DFT results

formula, symmetry, case, theory, remark, result
cubic RhAl, No. 221, "unsupported Ø 0.44 nm nanowire with [111] axial orientation, made, 6 atoms per repeat, as Al3Rh3", r2SCAN meta-GGA, "not checked against measurements; magnetic here, unlike the bulk, perhaps spuriously", excess energy over the bulk crystal (0 K) 1.882 eV/atom; excess energy per nominal surface area (0 K) 2.53 J/m²
cubic IrAl, No. 221, "freestanding (110) thin film (t = 4.02 nm), 19 atomic layers", PBEsol on rescaled r2SCAN geometries, not checked against measurements, excess energy over the bulk crystal (0 K) 0.084 eV/atom; excess energy per nominal surface area (0 K) 2.02 J/m²
cubic Mo3Al, No. 223, "unsupported Ø 0.79 nm nanowire with [100] axial orientation, made, 16 atoms per repeat, as Al4Mo12", PBEsol on rescaled r2SCAN geometries, not checked against measurements, excess energy over the bulk crystal (0 K) 1.551 eV/atom; excess energy per nominal surface area (0 K) 3.28 J/m²
cubic Al, No. 225, "freestanding (110) thin film (t = 2.96 nm), 21 atomic layers", PBEsol on rescaled r2SCAN geometries, not checked against measurements, excess energy over the bulk crystal (0 K) 0.079 eV/atom; excess energy per nominal surface area (0 K) 1.16 J/m²
TiSi2, Fddd, "free-standing 0.75 nm diameter [100] nanowire, with a the shortest axis and c the longest, 15 atoms per repeat, as Ti5Si10", r2SCAN meta-GGA, not checked against measurements; partly reconstructed from the ideal cut, excess energy over the bulk crystal (0 K) 0.821 eV/atom; excess energy per nominal surface area (0 K) 1.76 J/m²
hexagonal Os, No. 194, "unsupported Ø 0.73 nm nanowire with [0001] axial orientation, made, 13 atoms per repeat", RPBE on rescaled r2SCAN geometries, not checked against measurements, excess energy over the bulk crystal (0 K) 1.786 eV/atom; excess energy per nominal surface area (0 K) 3.67 J/m²
CuAl2, I4/mcm, "free-standing 0.8 nm thick (100) film, 8 atomic layers, both faces Al-terminated and cut 1.09 Å above the next Al layer", PBEsol on rescaled r2SCAN geometries, not checked against measurements, "excess energy over the bulk crystal (0 K, surplus atoms referred to Al metal) 0.279 eV/atom; excess energy per nominal surface area (0 K, surplus atoms referred to Al metal) 1.24 J/m²"
tetragonal NbAs, No. 109, "unsupported Ø 0.61 nm nanowire with [110] axial orientation, made, 8 atoms per repeat, as Nb4As4", RPBE on rescaled r2SCAN geometries, not checked against measurements; partly reconstructed from the ideal cut, excess energy over the bulk crystal (0 K) 0.515 eV/atom; excess energy per nominal surface area (0 K) 0.70 J/m²